| formula | space group | system | theory | result |
|---|---|---|---|---|
| Hf2CrN3 | P-6m2, hexagonal | at 4 GPa | LAK | theoretical energy gap 0.00 eV |
| Sr2HfRuO6 | P4/mcc, tetragonal | -1.2% biaxial strain in the (001) plane | MACE-MPA-0 (machine-learned potential) | volume per atom 13.1 Å³/atom |